SnPbO2 (Cmc2_1) (at 1 GPa) was studied in GLLB-SC, where its calculated minimum direct band gap equals 2.914 eV.